First-principles data

r²SCAN+rVV10 run on Co2ZrGe2 (I4/mmm, tetragonal), -0.8% isotropic strain within the (110) plane finished: density of states within about 0.2 eV of the Fermi level = 0.522 states/eV per atom, energy relative to the unstrained cell = 2.107 meV/atom, mean in-plane stress, positive in tension = -3.019 GPa
HSE06 run on SbNO (Cc) finished: calculated smallest direct gap = 3.127 eV
GGA-PBEsol run on MnIrCoGe (F-43m, cubic) finished: density of states within about 0.2 eV of the Fermi level = 0.270 states/eV per atom, mean Fermi velocity = 5.649 10⁵ m/s, spin polarisation near the Fermi level = 97.14 %, shear modulus (Hill average) = 74.14 GPa, Young's modulus (Hill average) = 201.3 GPa, elastic constant C11 = 290.4 GPa
HSE06 run on Heusler-type Mn3Si finished: density of states within about 0.2 eV of the Fermi level = 0.299 states/eV per atom, spin polarisation near the Fermi level = -100 %, largest spin moment on one atom = 1.332 μB; vs expt.: ordered moment 0.19 μB (DO3, for Mn, A,C site)
GGA-PBEsol run on Pb3Zn2SeSTe3 (Cm, monoclinic) finished: bulk modulus = 24 GPa
r²SCAN+D4 run on CsBi2F7 (Cmmm, orthorhombic) finished: hole mass (harmonic mean over directions) = 0.773 m_e
r²SCAN run on CaPdAg4 (F-43m) finished: calculated band gap = 0.0 eV
GGA-PBEsol run on Y2LuAlS6 (R3) finished: static permittivity = 17
RS-DDH run on SrSn2S3 (C2/m, monoclinic) finished: calculated band gap = 1.0 eV
HISS run on InGeSb (P213, cubic) finished: volume = 27 Å³/atom
HISS run on GeSiCSn (P3m1, trigonal) finished: lowest optical phonon at the zone centre (negative if imaginary) = 91.12 cm⁻¹
vdW-DF-C09 run on LaGa3 (Pmmn) (remark: doubtful: it includes the strain energy of another functional's geometry) finished: energy of formation = -0.6 eV/atom
SevenNet-0 (machine-learned potential) run on Zr2MgAl (Pmmm, orthorhombic) (remark: doubtful: it relaxed to a cell whose proportions differ from the given one's by over 8%) finished: energy of formation = -0.2 eV/atom
MS-B86bl run on ZrMo2N (P4/nmm) finished: volume = 14 Å³/atom
HSE06+D3(BJ) run on K3Ga3S3Te2Se (P31m, trigonal) finished: energy of formation = -0.2 eV/atom
PET-MAD-S 1.6 (machine-learned potential) run on Ti4NbMo3C4 (R3m, rhombohedral) (remark: doubtful: the cell is unstable against strain in DFT) finished: bulk modulus = 197 GPa
PET-MAD-S 1.6 (machine-learned potential) run on MgNbCu4 (F-43m, cubic) finished: shear modulus (Hill average) = 59.43 GPa, Young's modulus (Hill average) = 156.0 GPa, elastic constant C11 = 189.6 GPa, elastic constant C12 = 113.6 GPa, elastic constant C44 = 80.20 GPa, Poisson's ratio (Hill average) = 0.313
HSE06 run on BaAgN2 (P4/mmm) finished: calculated band gap = 0.0 eV
DD-RSH-CAM run on NaBO2 (Cmc21), +3% uniaxial strain along [010] finished: calculated smallest direct gap = 9.468 eV
optB88-vdW run on KIrS2 (P-3m1) finished: bulk modulus = 78 GPa
HLE17 run on alpha-GeTe, [1-100] axis strained uniaxially by +1% finished: calculated band gap = 0.9 eV; vs expt.: unstrained GeTe (R3m): optical gap 0.8 eV (crystalline, approximate absorption edge, probably Burstein-shifted above the true gap)
HSE06 run on Sr2WO5 (C2/c, monoclinic), -1.2% isotropic strain within the (001) plane finished: highest zone-centre vibration of the computed cell = 902.3 cm⁻¹, energy relative to the unstrained cell = 1.915 meV/atom, mean in-plane stress, positive in tension = -1.838 GPa
GGA-PBEsol run on SrTa2S6 (P-31m, trigonal) finished: volume = 24 Å³/atom
MACE-MPA-0 (machine-learned potential) run on Pd2P4S5O7 (P1, triclinic) finished: elastic Debye temperature = 311.5 K